Computed values

WC gives Ti2NiAl3 in R-3m (on the lattice of Hf2NiAl3) a magnetization M of 0.24 Bohr magnetons per atom. DFT-r2SCAN gives C3H5N9 in P-1 an effective mass of electrons of 2.36 mₑ. DFT-HSE06 predicts that MgGeO3 in R3 (-3.6% biaxial strain in the (0001) plane, other dimensions held) has a ⟨d_NN⟩ of 1.861 Å, a shortest O nearest-neighbour distance of 1.820 Å and a largest O–ligand distance in the first coordination shell of 2.092 Å. r2SCAN+SOC gives Pd2SbSc in Immm a formation energy per atom of -0.87 eV per atom.